clean Ru(0001), reaction Ru(C6H6)(chd) → C12H13Ru* + H* (by C-H scission; Ru(C6H6)(chd) = (benzene)(1,3-cyclohexadiene)ruthenium) at a full inhibitor layer of aniline (bound by aniline → C6H6N* + ½ H2; 1.9 per nm²), surface cell area 1.57 nm²; r2SCAN+rVV10 (remark: a spectator ligand has slipped on or left its metal; an unconfirmed saddle); Bader charge of the reacting Ru atom at the transition state 0.08 e; Bader charge of the reacting C atom at the transition state -0.27 e; Bader charge of the reacting H atom at the transition state -0.01 e